crystal, system, functional, remark, result
θ-alumina, "Va_O-N_O associate, charge 0, spin 1/2, on the O site with 3 Al at a mean 1.83 Å and the O site with 4 Al at a mean 1.93 Å, about Cs symmetry, nucleus: Al with 4 O at 1.87 to 1.95 Å and 1 N at 1.89 Å, 3.43 Å from the atom with the most spin, mean of 2 alike", DD-PBE0 on HSE06 geometries, this charge is never the stable one; the isotropic part lacks core polarization, a_iso(²⁷Al) 3.16 MHz; b(²⁷Al) = (A_∥ − A_iso)/2 3.80 MHz
amorphous SiO2 with 4.1 F per nm², "etch step (*O)2SiF2 + Cl(g) → (*O)SiClF2 + *O• (Cl• breaking the Si-O back bond, from the Si side), at a site where one Si atom starts bonded to F at 1.56, F at 1.58, O at 1.60, O at 1.61 Å, 1.45 nm² cell", transition-state theory on r2SCAN+rVV10, "this method missed its lab check on barriers; a lower path may exist; one patch of a glass that a learned potential made; one site of one small amorphous model; semilocal DFT tends to lower or remove radicals' barriers; the surface is metastable, as it has a lower form", "log10 of the unimolecular rate constant in s⁻¹ at 25 °C, adsorbed state to transition state -14.7; log10 of the unimolecular rate constant in s⁻¹ at 250 °C, adsorbed state to transition state -3.1; log10 of the unimolecular rate constant in s⁻¹ at 600 °C, adsorbed state to transition state 3.1"
a-In-Zn-O (cation ratio In:Zn = 1:1), "Zn atom (bonded to 4 O; 3.52 Å from the defect) at an O vacancy with one H 2.2 Å away (charge -1; as H on metal; the missing O was bonded to 2 In and 1 Zn; the metals nearest to the vacant site are Zn at 1.7 Å, In at 1.7 Å, In at 1.9 Å, Zn at 3.1 Å and Zn at 3.5 Å)", r2SCAN meta-GGA, "not checked against measurements; a learned potential made the glass; it may ionize in a larger cell; metals trap two of the electrons, and in HSE06 such forms are almost never as stable as charge +1; without the cell's charged background, about 0.2 eV higher per unit of positive charge; with the core hole its sign may differ", initial-state zinc 1s core-electron binding energy minus its mean value in the film without defects -0.15 eV; initial-state Zn 1s core-level shift (CLS) from the same atom's binding energy in the pristine structure -0.01 eV
an O vacancy near the interface of amorphous HfO2 on amorphous SiO2 (model 2), "1.0 Å into the amorphous HfO2 from interface 1, total charge 0, reaction: the O vacancy + H2 → 2 H on its cations", r2SCAN meta-GGA, one path at one site in one model; the H2 is bound to the site; the start is hardly a minimum; only H's modes are counted; not checked against measurements, "ZPE correction to the forward barrier (H) -0.065 eV; zero-point energy of the transition state minus that of the reactant state, with deuterium -0.046 eV; ΔZPE of the reverse barrier with hydrogen 0.017 eV; ZPE(transition state) − ZPE(final state) for deuterium 0.012 eV; zero-point vibrational energy (ZPVE) correction to the energy of reaction, with H -0.082 eV; zero-point energy correction to the reaction energy, with deuterium -0.058 eV"
4-layer GaS stack with AbbA BaaB AbbA BaaB stacking, "stacking order: bottom → top, anions: uppercase", DFT-LDA, not checked against measurements, fixed lattice constant (a = a_monolayer) 3.532 Å; potential step ΔV (upper minus lower vacuum) 0.0 mV; out-of-plane polarization P_2D (positive upward) 0.000 pC/m
MoSe2/WSe2/MoSe2 van der Waals heterostructure with the bottom-to-top stacking sequence AbA/BcB/CbC, "anion positions in capital letters, lowest plane first, strained to remove the lattice mismatch", rev-vdW-DF2, not checked against measurements; sensitive to the choice of valence shells, per-interface interlayer cohesive energy 22.67 meV/Å^2
In2O3 in the amorphous state, "reaction In-O + H2S → In-SH + H-O of one molecule with one In-O bond, single typical site: bond length 2.14 Å, In under attack with 6 O neighbors, departing O with 3 In neighbors and angles to the bond of 100° and 118°", r2SCAN+rVV10, this method missed its lab check on reaction energies; a learned potential made the glass; other bonds change too; the search is unsure in glasses with a metal; the molecule falls apart with no barrier; the attacked bond doesn't fully break, ΔE_r with respect to the isolated gas molecule and the empty glass host (exothermic if < 0) 2.46 eV
a-Ga-Zn-O (cation ratio Ga:Zn = 5:1), "O atom (bonded to 2 Ga and 1 Zn; 3.93 Å from the defect) at an O vacancy holding one H (charge +1; as H on metal; the missing O was bonded to 3 Ga; nearest metals Ga at 1.9 Å, Ga at 2.0 Å, Ga at 2.1 Å, Ga at 3.0 Å and Ga at 3.5 Å)", r2SCAN meta-GGA, "not checked against measurements; a learned potential made the glass; without the cell's charged background, about 0.2 eV higher per unit of positive charge; with the core hole its sign may differ", initial-state oxygen 1s core-electron binding energy minus its mean value in the film without defects 0.32 eV; initial-state O 1s core-level shift (CLS) from the same atom's binding energy in the pristine structure 0.07 eV
gaseous MoO2H(iPr-amd), "name: (N,N'-diisopropylacetamidinato)hydridodioxomolybdenum", binary-encounter-Bethe (BEB) theory on G0W0 levels//ωB97X-D3(BJ), not checked against measurements, total electron-impact ionization cross section at the peak 34.4 Å²; electron ionization (EI) cross-section peak energy 78 eV
Ge–Si bond cleavage in GeH3-SiH3 (a cluster model of SiGe) by aqueous F⁻ in the presence of NH4⁺, "extra explicit H2O: 3, etchant: 1 mol/L, preassociated, pathway: direct, no adduct", r2SCAN-D4/SMD//B3LYP-D4, "this method missed its lab check; no saddle was found, so a constrained structure stands in for it", ΔG‡ of the first step (concerted Ge–F formation and Ge–Si cleavage) measured from the separated reactants at 25 °C 166.4 kJ mol⁻¹; Gibbs free energy change ΔG on going from the separated reactants to the second TS (Ge–O bond formation) at 25 °C 170.0 kJ mol⁻¹
a 2-atom Al cluster on bare RuO2(110), unreacted with the surface, r2SCAN+rVV10, "this method missed its lab check; rests on an intact structure that is metastable against reacting with the surface; the slab's magnetism may be an artefact; the heaped form may be barely stable, or a saddle", energy of the non-flat (heaped or upright) geometry referenced to the flat-lying geometry 3.70 eV
hydroxylated anatase TiO2(001) surface (4.7 terminal OH/nm²), "C atom (in C6H16N2Ti; bonded to 3 H and N; 2.3 Å above the adsorbate-free surface's top heavy atom) of the adsorbed product of the step O-H* + O-Ti(NEtMe)3* → (O)2Ti(NEtMe)2* + HNEtMe (earlier: Ti(NEtMe)4 binds at O-H and loses NEtMe as HNEtMe), θ = 0.78 nm⁻²", r2SCAN ΔSCF on r2SCAN+rVV10 geometries, not checked against measurements; the real surface's full reconstruction is left out; the product may have lower forms, "core-level C 1s binding-energy shift (relative to C bonded to 3 H and N in gaseous Ti(NEtMe)4, a mean over 4 such atoms) 0.31 eV; initial-state part of the C 1s shift (relative to C bonded to 3 H and N in gaseous Ti(NEtMe)4, a mean over 4 such atoms) 1.19 eV; final-state (screening) part of the C 1s shift (relative to C bonded to 3 H and N in gaseous Ti(NEtMe)4, a mean over 4 such atoms) -0.88 eV"
amorphous In-Ga-Zn oxide (In:Ga:Zn = 1:2:1), "O atom (neighbours Ga at 1.84 Å (which has 4 O), Ga at 1.88 Å (5 O), Zn at 2.03 Å (4 O)), defect-free, quenched sample 5, 1 eV broadening, energy scale calibrated to ZnO's measured peak", r2SCAN with a full core hole, not checked against measurements; a learned potential made the glass, O K-edge absorption intensity at the top of peak 1 of 2 (as a cross section) 1.36 Mb; oxygen K-edge photoabsorption cross section at peak 2 of 2 0.33 Mb
the reaction Ta(CH3)3Cl2* → Ta(CH3)3Cl* + Cl* on Si-terminated TaSi2(10-12) precovered with 17.7 Ta per nm², 1.53 nm² cell, harmonic transition-state theory on optB88-vdW//rev-vdW-DF2, "the same calculation in rev-vdW-DF2 missed its lab check on clean surfaces' barriers; the surface itself rearranges; it may split as it lands; the layer has a lower arrangement that the search missed; the barrier may be far too high, as the path may not begin at the reactant's lowest pose; may be too fast, as any rise to the separated fragments isn't counted", log₁₀ of the forward rate constant k_f (s⁻¹) at 200 °C 8.7; log₁₀ of the forward rate constant k_f (s⁻¹) at 300 °C 9.4; log₁₀ of the forward rate constant k_f (s⁻¹) at 400 °C 9.9
GeSe2 in the amorphous state, "one CH4 molecule, guest at the saddle point, in the migration bottleneck of one glass model, centred 2.5 Å from the nearest atom before gas insertion, tightest contact H to Se 2.51 Å", r2SCAN+rVV10, a learned potential made the glass, 7th highest harmonic frequency of the guest (host atoms fixed) 1320 cm^-1; 8th highest harmonic frequency of the guest (host atoms fixed) 1310 cm^-1; 9th highest harmonic frequency of the guest (host atoms fixed) 1300 cm^-1; 10th highest harmonic frequency of the guest (host atoms fixed) 420 cm^-1; 11th highest harmonic frequency of the guest (host atoms fixed) 300 cm^-1; 12th highest harmonic frequency of the guest (host atoms fixed) 280 cm^-1
amorphous In-Ga oxide (In:Ga = 1:1), "O atom (bonded to 4 In; to 3 In without the defect; 3.82 Å from the defect) at interstitial H (charge +1; as a hydroxyl; nearest metals Ga at 2.3 Å, Ga at 2.5 Å, In at 2.7 Å, In at 2.8 Å and Ga at 3.3 Å)", LAK on r2SCAN geometries, "such values missed their lab check; a learned potential made the glass; includes a lasting rearrangement of the glass; the sign means little, as η is near 1", NQCC C_Q for ¹⁷O 2.35 MHz